DFT results

At the HSE level, Ga2MgO6Sn (R3, no. 146) shows a strong-absorption onset (α = 10 μm⁻¹) of 5.214 eV, a reflectance at 589 nm of 9.407 %, a n(589 nm) of 1.885, an extinction coefficient k at 589 nm of 0.000, a n(193 nm) of 2.132 and an extinction coefficient k at 193 nm of 0.304. According to MS2, ordered SrRhGe0.5Si0.5 (P4mm, no. 99) has a density of electronic states g(E) within roughly 0.2 eV on either side of the Fermi level of 0.506 states/eV per atom.